Simulation summary

lanthanum plutonium iridium oxide (La₁₂PuIr₅O₃₆) [P1̄, #2]
functional: HSE06
calculated VBM–CBM gap: 1.2 eV

TiTeO₅ [P2₁/c, #14]
functional: r2SCAN+rVV10
E_f: -2.0 eV atom⁻¹